According to HSE06+D3, a sheet of Sc2Se3 in R-3m (2 layers) has a valence band maximum below the vacuum level of 6.97 eV. According to rVV10, a (110) film of MgF2 (about 10 Å thick, with Br for the outermost F) has a valence band maximum below the vacuum level of 4.93 eV. According to TASK, the SrMg₂F₆(11-20) surface in No. 162 (5.2 Å thick) has a valence band maximum below the vacuum level of 8.84 eV. According to AM05, the LiLuSTe(11-20) surface in No. 156 (12.2 Å thick) has a valence band maximum below the vacuum level of 4.81 eV. According to EV93, the AuGaS₂(0 1 0) surface in No. 9 (4.2 Å thick) has a valence band maximum below the vacuum level of 5.18 eV. According to r2SCAN+rVV10, the KGeTe₃(0 0 1) surface in No. 2 (6.5 Å thick) has a valence band maximum below the vacuum level of 3.93 eV. At the r²SCAN level, the Ni₂PtF₈(0 0 1) surface in No. 12 (8.3 Å thick) (remark: not the ground state) shows a valence band maximum below the vacuum level of 7.39 eV. According to r²SCAN, the (11-20) surface of MgCuP in P63mc (7.9 Å film) has a valence band maximum below the vacuum level of 4.30 eV. At the r2SCAN+D3(BJ)-ATM level, the perovskite YGaO₃(1 0 0) surface in No. 62 (8.3 Å thick) shows a valence band maximum below the vacuum level of 6.44 eV. According to HSE06, the CdSe(1 0 0) surface in No. 136 (11.1 Å thick) has a valence band maximum below the vacuum level of 6.28 eV. As measured, CdSe (P63mc) has an ionisation energy of 6.65 eV. At the GGA-PBEsol level, the (101) surface of Tl2MnCl2Br4 in I4/mmm (17.1 Å film) shows a valence band maximum below the vacuum level of 6.41 eV. According to r²SCAN, the Ba₂Si(0 0 1) surface in No. 62 (5.0 Å thick) has a valence band maximum below the vacuum level of 1.75 eV. According to HSE06, the Hf₂CN₄(10-11) surface in No. 164 (14.2 Å thick) has a valence band maximum below the vacuum level of 6.23 eV. According to MVS, a sheet of NbS2Br2 in C2/m (3 layers) has a valence band maximum below the vacuum level of 5.93 eV. According to HSE06, the ZnSnF₆(10-10) surface in No. 148 (6.0 Å thick) has a valence band maximum below the vacuum level of 10.22 eV. According to r2SCAN+D3(BJ), an atomically thin sheet of ordered GaTe₀.₅S₀.₅ in No. 164 (4-layer slab) has a valence band maximum below the vacuum level of 5.54 eV.